DFT results

LDA predicts that anatase TiO2 co-doped with 2 In on Ti and 2 F on O sites per 8 formula units (lowest arrangement found, stress-free, space group P-421m) (remark: not checked against measurements) has a calculated E_gap of 2.12 eV.
GGA-PBEsol gives ZrO2:Sr,Mo (6.25 and 6.25 cat%, respectively) in the monoclinic P21/c phase (stress-free, one quasi-random Zr28Sr2Mo2O64 cell) (remark: not checked against measurements) a calculated E_gap (counting any defect levels) of 1.87 eV.
r2SCAN+rVV10 gives Ce-doped m-HfO2 (P21/c), 3.12 cat% Ce (stress-free, one quasi-random Hf31CeO64 cell) (remark: not checked against measurements) a calculated E_gap (counting any defect levels) of 2.47 eV.
r2SCAN+rVV10 predicts that P42/nmc HfO2 containing 6.25 cation% Y, compensating O vacancies on 1.56% and further uncompensated O vacancies on 1.56% of the O sites (stress-free, one quasi-random Hf30Y2O62 cell) (remark: not checked against measurements; the tetragonal cell is distorted, and is tetragonal only on average) has a calculated E_gap (counting any defect levels) of 1.62 eV.
HSE06 on r2SCAN+rVV10 geometries gives tetragonal (P42/nmc) ZrO2 with Sm on 12.5% of the cation sites and compensating vacancies on 3.12% of the O sites (stress-free, one quasi-random Zr28Sm4O62 cell) (remark: not checked against measurements; 4f levels left out) a calculated E_gap (counting any defect levels) of 5.56 eV.
HSE06 on r2SCAN+rVV10 geometries gives wz-Al0.75Sc0.25N with Zr and compensating vacancies on 18.8% and 6.25% of the cation lattice sites, respectively (stress-free, one quasi-random Al24Sc12Zr9N48 cell) (remark: this method missed its lab check) a calculated E_gap (counting any defect levels) of 2.97 eV.
HSE06 on r2SCAN+rVV10 geometries gives wurtzite Zn0.67Mg0.33O with Ga on 12.5% of the cation sites and compensating vacancies on 6.25% of the cation sites (stress-free, one quasi-random Zn23Mg16Ga6O48 cell, lowest unconstrained path found for polarization reversal in 48 formula units) a calculated E_gap (at the transition state) of 3.13 eV.
HSE06 on r2SCAN+rVV10 geometries predicts that Pca2_1 Hf0.5Zr0.5O2:(Al,Sc) with 6.25% Al and 6.25% Sc on the cation sublattice and 3.12% charge-compensating V_O on the O sublattice (stress-free, one quasi-random Hf14Zr14Al2Sc2O62 cell, uniform polarization reversal with oxygen crossing the cation planes, through Pbcm) (remark: a more distorted form of the stress-free polar phase is lower) has a calculated E_gap (at the transition state) of 4.71 eV.
GGA-PBEsol predicts that wurtzite ZnO with Ca on 25% of the cation sites (stress-free, one quasi-random Zn36Ca12O48 cell) (remark: the same calculation in HSE06 missed its lab check) has a calculated E_gap (counting any defect levels) of 1.43 eV.
r2SCAN+rVV10 predicts that the 180° domain wall on (010) in polar orthorhombic (Pca21) ZrO2 (with the tetragonal pattern reversed and the polar layers shifted by half a cell, strained across the polar axis by -1.5% along a and 0% along b) (remark: not checked against measurements) has a calculated E_gap (of a single domain, on the supercell's k-mesh) of 4.43 eV, a calculated E_gap (with the walls, on the supercell's k-mesh) of 4.26 eV, a valence band maximum referenced to the monodomain VBM of 0.07 eV and a ΔE_c relative to a single domain of -0.09 eV.
HSE06 on r2SCAN+rVV10 geometries predicts that h-BN-like Zn0.67Mg0.33O with 8.33% Y and 4.17% compensating vacancies on the cation sublattice, constrained to be planar (stress-free, one quasi-random Zn26Mg16Y4O48 cell) (remark: this method missed its lab check) has a calculated E_gap (counting any defect levels) of 3.07 eV.
GGA-PBEsol predicts that germanium and titanium co-doped tetragonal-phase Hf0.5Zr0.5O2 (P42/nmc), at 3.12% and 3.12% of cation sites, respectively (stress-free, one quasi-random Hf15Zr15GeTiO64 cell) (remark: not checked against measurements) has a calculated E_gap (counting any defect levels) of 3.38 eV.
LDA predicts that baddeleyite-type (P21/c) HfO2 with 12.5% Mo substitution and 6.25% charge-compensating vacancies, both as a share of cation sites (stress-free, one quasi-random Hf26Mo4O64 cell) (remark: not checked against measurements) has a calculated E_gap (counting any defect levels) of 1.60 eV.
r2SCAN+rVV10 predicts that vacancy-compensated Sr-doped Pca2₁ HfO2, Sr on 3.12% of cation sites and vacancies on 1.56% of O sites ((001) film at +2% biaxial strain, one quasi-random Hf31SrO63 cell) (remark: not checked against measurements) has a calculated E_gap (counting any defect levels) of 4.01 eV.
r²SCAN gives tetragonal (P42/nmc) ZrO2 with La on 6.25% of the cation sites and compensating vacancies on 1.56% of the O sites (clamped to the polar phase's (001) plane at 0% biaxial strain, in its own lowest orientation, one quasi-random Zr30La2O63 cell) (remark: not checked against measurements) a calculated E_gap (counting any defect levels) of 4.42 eV.
LDA gives monoclinic HfO2 (P21/c) (clamped to the polar phase's (001) plane at +1% biaxial strain, in its own lowest orientation) (remark: not checked against measurements) a calculated E_gap of 3.99 eV.
HSE06 on r2SCAN+rVV10 geometries predicts that the antipolar Pbca phase of ZrO2 with 6.25% Ce substitution on the cation sublattice (clamped to the polar phase's (001) plane at +1% biaxial strain, in its own lowest orientation, one quasi-random Zr30Ce2O64 cell) (remark: not checked against measurements) has a calculated E_gap (counting any defect levels) of 4.08 eV.
LDA gives vacancy-compensated Al-doped Pca2₁ Hf0.5Zr0.5O2, Al on 6.25% of cation sites and vacancies on 1.56% of O sites ((001) film at 0% biaxial strain, one quasi-random Hf15Zr15Al2O63 cell) (remark: not checked against measurements) a calculated E_gap (counting any defect levels) of 3.61 eV.
HSE06 on r2SCAN+rVV10 geometries predicts that perovskite SrTiO3 with 2 Y for Ti and 1 O vacancy in 8 formula units (lowest arrangement found, stress-free, space group P1) (remark: not checked against measurements) has a calculated E_gap of 4.58 eV.
HSE06 on r2SCAN+rVV10 geometries predicts that the polar Pca2₁ phase of ZrO2 with 6.25 cat.% Ti ((111) film at 0% biaxial strain, one quasi-random Zr30Ti2O64 cell) (remark: not checked against measurements) has a calculated E_gap (counting any defect levels) of 4.69 eV.
HSE06 on r2SCAN+rVV10 geometries predicts that Zn/Ti co-substituted wurtzite GaN with cation-site fractions of 16.7% Zn and 16.7% Ti ((0001) film at 0% biaxial strain, one quasi-random Ga32Zn8Ti8N48 cell) (remark: this method missed its lab check) has a calculated E_gap (counting any defect levels) of 2.47 eV.
HSE06 on r2SCAN+rVV10 geometries predicts that polar orthorhombic (Pca21) Hf0.5Zr0.5O2 with Sc on 3.12% of the cation sites and Ta on 3.12% of the cation sites (stress-free, one quasi-random Hf15Zr15ScTaO64 cell, uniform polarization reversal with oxygen crossing the cation planes, through Pbcm) has a calculated E_gap (at the transition state) of 5.35 eV.
r²SCAN gives rock salt-type GaN:Zn,Zr (8.33% Zn, 8.33% Zr, relative to all cations) (stress-free, one quasi-random Ga40Zn4Zr4N48 cell) (remark: the same calculation in HSE06 missed its lab check) a calculated E_gap (counting any defect levels) of 1.31 eV.
r2SCAN+rVV10 predicts that polar orthorhombic (Pca21) Hf0.5Zr0.5O2 with Ca on 3.12% of the cation sites and compensating vacancies on 1.56% of the O sites (clamped to the polar phase's (001) plane at -2% biaxial strain, in its own lowest orientation, one quasi-random Zr16Hf15CaO63 cell) (remark: not checked against measurements) has a calculated E_gap (counting any defect levels) of 4.02 eV.
HSE06 on r2SCAN+rVV10 geometries gives a perovskite cell of 8 SrTiO3 units with 4 of its titanium atoms replaced by zirconium (one quasi-random cell, stress-free, space group Cc) (remark: not checked against measurements) a calculated E_gap of 4.15 eV.
HSE06 on r2SCAN+rVV10 geometries predicts that wurtzite AlN doped with O (6.25% of anion sites), charge-compensated by cation vacancies (2.08% of cation sites) ((0001) film at -1% biaxial strain, Al47N45O3 cell) (remark: this method missed its lab check) has a calculated E_gap (counting any defect levels) of 4.76 eV.
HSE06 on r2SCAN+rVV10 geometries predicts that zinc blende AlN with Dy on 16.7% of the cation sites (stress-free, one quasi-random Al40Dy8N48 cell) (remark: this method missed its lab check; 4f levels left out) has a calculated E_gap (counting any defect levels) of 4.05 eV.
HSE06 on r2SCAN+rVV10 geometries predicts that polar orthorhombic (Pca21) HfO2 with Ce on 6.25% of the cation sites ((111) film at -2% biaxial strain, one quasi-random Hf30Ce2O64 cell, lowest unconstrained path found for polarization reversal in 32 formula units) has a calculated E_gap (at the transition state) of 4.17 eV.
HSE06 gives Al-doped m-ZrO2 (space group P21/c), 6.25 cat.% Al, with 1.56% compensating and 3.12% uncompensated vacancies on the O sites (stress-free, one quasi-random Zr30Al2O61 cell) (remark: not checked against measurements) a calculated E_gap (counting any defect levels) of 1.58 eV.
HSE06 on r2SCAN+rVV10 geometries predicts that antipolar orthorhombic (Pbca) ZrO2 with Ge on 6.25% of the cation sites, with the dopants filling adjacent cation planes in turn, normal to the polar phase's c axis (stress-free, Zr30Ge2O64 cell) (remark: not checked against measurements) has a calculated E_gap (counting any defect levels) of 4.91 eV.
LDA gives ZrO2:La,Ta (3.12 and 3.12 cat%, respectively) in the monoclinic P21/c phase (stress-free, one quasi-random Zr30LaTaO64 cell) (remark: not checked against measurements) a calculated E_gap (counting any defect levels) of 3.53 eV.
HSE06 on r2SCAN+rVV10 geometries gives vacancy-compensated Ca-doped Pca2₁ HfO2, Ca on 3.12% of cation sites and vacancies on 1.56% of O sites ((001) film at +1% biaxial strain, one quasi-random Hf31CaO63 cell) (remark: not checked against measurements) a calculated E_gap (counting any defect levels) of 5.19 eV.